Calculated properties

Ge(100) 2×1 with both atoms of every dimer bearing one H, and Br in place of 3.1 H per nm², reaction H(surface) + HBr(g) → Br(surface) + H2(g), 1.28 nm² cell | r2SCAN+rVV10 (remark: this method missed its lab check on metals) | mean reaction energy (from zero up to this coverage) -0.87 eV | mean reaction energy (from 1.6 per nm² up to this coverage) -0.85 eV
Rh(100) surface carrying 10.5 adsorbed sulfur atoms per nm², with no termination before adsorption, reaction 1/2 S2(g) → S(surface), 1.15 nm² cell | r2SCAN+rVV10 (remark: this method missed its lab check; a rebuilt layer, which a real surface needn't reach; its electronic state is in doubt; r2SCAN+rVV10's magnetism here may be an artefact) | mean reaction energy (from zero up to this coverage) -2.86 eV | mean reaction energy (from 7.0 per nm² up to this coverage) -0.99 eV